Simulation summary

Task: estimate the TPSS result for AgIr in P4/mmm.
Answer: net spin moment 0.36 Bohr magnetons per atom

Q: What does PBE give for AlCoCu2 in P4mm, #99?
A: The net spin moment is 0.04 Bohr magnetons per atom.

Q: What does LDA (VWN) give for ScNiSb in F-43m, #216 (fixed ScPdSb cell)?
A: The net spin moment is 0.00 Bohr magnetons per atom.

Q: What does SCAN give for MgCuO2 in P-4m2?
A: The net spin moment is 0.26 Bohr magnetons per atom.

Task: estimate the r2SCAN result for MoIrCo2 in P4/mmm, #123 (fixed TaIrCo2 cell).
Answer: net spin moment 0.38 Bohr magnetons per atom

Q: What does PBEsol give for HfNi2 in Fd-3m, #227 (fixed YNi2 cell)?
A: The net spin moment is 0.00 Bohr magnetons per atom.

Q: What does r2SCAN give for VCd3 in I4/mmm, #139?
A: The net spin moment is 0.82 Bohr magnetons per atom.

Task: estimate the r2SCAN result for NiAl in P-6m2, #187 (fixed AgAl cell).
Answer: net spin moment 0.00 Bohr magnetons per atom

Task: estimate the PBEsol result for MoAg2 in Immm, #71.
Answer: net spin moment 0.21 Bohr magnetons per atom

Q: What does PBEsol give for WCo2Ag in P4/mmm, #123 (fixed TaCo2Ag cell)?
A: The net spin moment is 0.00 Bohr magnetons per atom.

Q: What does rSCAN give for TiCl2 in Fm-3m, #225?
A: The net spin moment is 0.67 Bohr magnetons per atom.

Q: What does PBE give for VMoSi in F-43m, #216 (fixed VCoSi cell)?
A: The net spin moment is 0.35 Bohr magnetons per atom.

Q: What does LDA (VWN) give for VCoSn in F-43m, #216 (fixed NbCoSn cell)?
A: The net spin moment is 0.00 Bohr magnetons per atom.

Q: What does PBEsol give for VTaSi2 in P-6m2, #187 (remark: doubtful)?
A: The net spin moment is 0.19 Bohr magnetons per atom.

Task: estimate the PBEsol result for CuZn2O3 in I4/mmm, #139 (remark: doubtful).
Answer: net spin moment 0.11 Bohr magnetons per atom

Task: estimate the optB88-vdW result for WNi in Pm-3m, #221 (fixed WMo cell).
Answer: net spin moment 0.00 Bohr magnetons per atom

Task: estimate the LDA result for Ru2GeTa in P4/mmm, #123.
Answer: net spin moment 0.00 Bohr magnetons per atom

Q: What does r2SCAN give for VTaCO in P-6m2, #187 (fixed VTaCN cell)?
A: The net spin moment is 0.14 Bohr magnetons per atom.

Task: estimate the PBEsol result for ZrNi2Ga in Fm-3m, #225 (fixed TiNi2Ga cell).
Answer: net spin moment 0.00 Bohr magnetons per atom

Task: estimate the r2SCAN result for Mg2FeCl6 in Fm-3m.
Answer: net spin moment 0.47 Bohr magnetons per atom

Task: estimate the HSEsol result for ZrRuN in P4/nmm, #129.
Answer: net spin moment 0.26 Bohr magnetons per atom

Q: What does PBE give for Ta3Ni in Pm-3m (on the lattice of Mo3Ni)?
A: The net spin moment is 0.00 Bohr magnetons per atom.

Q: What does PBEsol give for Ti3BPb in Pm-3m, #221 (fixed Sc3BPb cell)?
A: The net spin moment is 0.00 Bohr magnetons per atom.

Task: estimate the PBEsol result for Ru3Al in Fm-3m, #225.
Answer: net spin moment 0.31 Bohr magnetons per atom